Calculated properties

5-atom Cu cluster on θ-TaN(0001) with a full layer of NH in the sites of the next N, lowest flat-lying form; PBEsol (remark: an idealized termination; the flat form isn't level); shortest bond length to surface H: 1.95 angstrom; overall charge state of the cluster from Bader charge analysis: 1.10 e; cluster adhesion energy referenced to the unrelaxed gas-phase cluster in its supported shape (positive means bound): 2.72 eV